Computed values

When a surface Pt atom (bonded to 9 Pt, and to Mo of the adsorbate; 0.1 Å above the adsorbate-free surface's top heavy atom) beside the adsorbed product of the step MoO2Cl2 → MoO2Cl* + Cl* on pristine Pt(111) (coverage 0.94 per nm²) is calculated with RPBE ΔSCF on r2SCAN+rVV10 geometries (remark: its lab check passed, but had no case like this; the program warned about the relaxation's electronic state; the product may have lower forms), the BE(Pt 4f7/2) relative to the Fermi edge with single-line experimental calibration is 71.49 eV and the Pt 4f7/2 core-level shift with respect to the substrate line is 0.43 eV.